Formula  System  Functional  Remark  Change in surface dipole moment per simulation cell upon adsorption (positive when its positive end faces outward) [e Å]  ΔE_ZPE of adsorption [eV]  Entropy of adsorption in the harmonic approximation at 250 °C and 1 bar [J/(mol K)]
amorphous Al2O3 at 7.2 OH·nm⁻² bearing the O-Ru(EtCp)* species left when Ru(EtCp)(dmpd) reacts with O-H* and loses its dmpd ligand as Hdmpd  H2 adsorbed, 1.11 nm² cell  r2SCAN+rVV10  a bond of the adsorbed molecule is much longer than in the gas; one patch of a glass that a learned potential made; the slab has a lower form  0.22  0.17  -128